First-principles data

| Formula | System | Functional | Result |
|---|---|---|---|
| third transition state in the aqueous cleavage of the Si-O bond of Si(OH)3-OH by H3PO4 | 2 further explicit waters, etchant at 1 mol/L, associative path; at this point: Si-O breaks | B3LYP-D4/C-PCM | Si-O distance (bond to the leaving group) 2.251 Å; magnitude of the imaginary frequency 74 cm-1 |
| the first transition state in the aqueous cleavage of the Si-O bond of Si(C(CH3)3)(OH)2-OSiH3 (a cluster model of a low-k film or a silane's monolayer) by HF2⁻ | 3 further explicit waters, etchant at 1 mol/L, associative path; at this point: Si-F forms | B3LYP-D4/C-PCM | Si-O distance (bond to the leaving group) 1.683 Å; magnitude of the imaginary frequency 150 cm-1; Si-F distance (forming bond) 2.233 Å; angle between the forming bond and the bond to the leaving group 167 degrees |
| the second transition state in the aqueous cleavage of the Si-O bond of SiH(SiH3)2-OH (a cluster model of silicon) by acid hydrolysis with H3O⁺ | 3 further explicit waters, etchant at 1 mol/L, associative path; at this point: Si-O breaks and H transfer | B3LYP-D4/C-PCM | Si-O distance (bond to the leaving group) 2.383 Å; magnitude of the imaginary frequency 370 cm-1 |
| the gas-phase protolysis Si(CH3)3(N(CH3)2) + CH3C(O)OH → Si(CH3)3(OC(CH3)(O)) + HN(CH3)2 | - | ωB97X-D3(BJ) | Si-O distance (new bond in the first product) 1.71 Å; Si-O Mayer bond order (new bond in the first product) 1.00; Hirshfeld charge on the Si in the first product 0.45 e; H-N distance (new bond in the second product) 1.01 Å; H-N Mayer bond order (new bond in the second product) 0.98 |
| the first intermediate in the aqueous cleavage of the Si-O bond of Si(OSiH3)F2-OSiH3 (a cluster model of SiO2) by OH⁻ | 6 further explicit waters, etchant at 1 mol/L, associative path; at this point: adduct | B3LYP-D4/C-PCM | Si-O distance (bond to the leaving group) 1.678 Å |
| second intermediate of the Si(OH)2F–OSi(OH)3 cluster (modelling SiO2) during acid hydrolysis of its Si–O bond with H3O⁺ in water | 6 further explicit waters, etchant at 1 mol/L, associative path; at this point: adduct | B3LYP-D4/C-PCM | Si-O distance (bond to the leaving group) 1.873 Å |
| second transition state in the aqueous cleavage of the Si-O bond of Si(NH2)2(OH)-OSiH3 (a cluster model of silicon oxynitride) by H2F3⁻ | 3 further explicit waters, etchant at 1 mol/L, associative path; at this point: H transfer | B3LYP-D4/C-PCM | Si-O distance (bond to the leaving group) 1.656 Å; magnitude of the imaginary frequency 969 cm-1 |
| first transition state for Si–O bond cleavage in SiH(GeH3)2-OH (SiGe cluster model) by HF in water | 3 further explicit waters, etchant at 1 mol/L, associative path; at this point: Si-F forms and 2 H transfers | B3LYP-D4/C-PCM | Si-O distance (bond to the leaving group) 1.777 Å; magnitude of the imaginary frequency 544 cm-1; Si-F distance (forming bond) 2.000 Å; angle between the forming bond and the bond to the leaving group 171 degrees |
| intermediate in the aqueous cleavage of the Si-O bond of Si(OH)3-OPO(OH)2 (a cluster model of phosphosilicate glass) by water (helped by NH3) | 3 further explicit waters, etchant at 1 mol/L, associative path; at this point: adduct | B3LYP-D4/C-PCM | Si-O distance (bond to the leaving group) 1.827 Å |